{"compound": "AgTiVO5", "space_group": "C2/c", "method": "r²SCAN with spin–orbit coupling", "remark": "The undoped crystal's own electrons and holes change the coefficient by 10 μV/K or more up to 10¹⁸ per cm³ at 900 K, and the second set's often at heavier doping and lower temperature too. Those values hang on the gap, and on giving electrons and holes the same relaxation time. r2SCAN usually makes a gap too narrow. HSE06 gives these bands a gap of 2.74 eV; The holes are so heavy that they may hop rather than move in bands, which the calculation assumes", "intrinsic carrier density at 900 K [cm^-3]": 4.4e+16}
{"compound": "rhombohedral MnNiLa2O6", "system": "at a temperature of 300 K", "method": "r²SCAN+U", "phonon frequency below which 50% of the heat is carried [cm-1]": 89, "phonon frequency below which 90% of the heat is carried [cm-1]": 322}